Calculated properties

compound  symmetry  functional  result
Ti5WAu2  P-4m2  GGA-PBEsol  formation energy per atom -0.3 eV/atom
Mo2B3  Imm2  PET-OMat-S (machine-learned potential)  mean atomic volume 10 Å3/atom